DFT results

Nb 4-atom cluster supported on TiN(111) with a complete O layer occupying the next layer of N sites / r2SCAN+rVV10 (remark: an idealized termination; this method missed its lab check; reactions weren't searched for, so a lower one may exist) / energy of the surface-bond-breaking configuration relative to the lowest-energy intact configuration -1.72 eV
Nb_3 on the (101) face of α-cristobalite SiO$_2$, single silanol number 4.9 OH/nm² / r2SCAN+rVV10 (remark: this method missed its lab check; reactions weren't searched for, so a lower one may exist) / energy of the surface-bond-breaking configuration relative to the lowest-energy intact configuration -4.22 eV